Computed values

crystal & space group & method & electronic density of states near the Fermi level (within about 0.4 eV) [states/eV per atom] \\
\hline
ordered HfTe₀.₅Se₁.₅ & P-3m1 & LDA & 0.179 \\
CaIn₂Si₂ & P4mm & PBE & 0.181 \\